Calculated properties

Q: What does MACE-MPA-0+D3(BJ) (machine-learned potential) give for a 2D sheet of WSSe (2L, parallel, top-layer S over bottom-layer Se)?
A: The binding energy of the two layers is 0.346 J/m².

Task: estimate the rev-vdW-DF2 result for a 2D sheet of GeBiSbS4.
Answer: formation energy -0.3 eV per atom

Task: estimate the PBE+D3(BJ) result for a 2D sheet of InGaSTe (bilayer, 180° twist, S on top of Ga) (remark: doubtful).
Answer: ionization energy 4.7 eV

Q: What does rev-vdW-DF2 give for a 2D sheet of GeC (2L, parallel orientation, C eclipsing C)?
A: The lattice constant a is 3.228 Å, the mean distance to the nearest neighbour is 1.864 Å, the height between the outermost atoms is 4.132 Å and the spacing of the two layers' centres is 4.122 Å.

Q: What does PBE give for Cu6GaSn (P-3m1) (2 + 2 superlattice)?
A: The density of states within about 0.4 eV of the Fermi level is 0.300 states/eV per atom.

Q: What does HSE06 give for a 2D sheet of PbHgTe2 (bilayer, one layer rotated by 180°, Te directly above Te) (remark: doubtful)?
A: The electron affinity is 4.4 eV.

Task: estimate the PW91 result for LiAg3 (P63/mmc).
Answer: computed band gap 0.0 eV

Q: What does rSCAN give for a 2D sheet of CrPI (2L, parallel, top-layer P over bottom-layer Cr)?
A: The computed band gap is 0.0 eV.

Q: What does r2SCAN give for tetragonal CuAgIn5Sn (P4mm) (2:2 superlattice)?
A: The density of states within about 0.4 eV of the Fermi level is 0.351 states/eV per atom.

Task: estimate the LAK result for cubic MoWO6 (Fm-3m) (1:1 superlattice).
Answer: volume 14 Å³ per atom

Q: What does HSE06@PBE give for trigonal Cs2PdC2 (P-3m1)?
A: The computed band gap is 2.7 eV.

Task: estimate the PBEsol result for Ni2SnBi (P-3m1) (2 + 2 superlattice).
Answer: density of states within about 0.4 eV of the Fermi level 0.541 states/eV per atom, shear modulus (Hill average) 48.98 GPa, Young's modulus (Hill average) 128.9 GPa, Poisson's ratio (Hill average) 0.316, longitudinal speed of sound in a polycrystal 4.177 km/s and transverse speed of sound in a polycrystal 2.167 km/s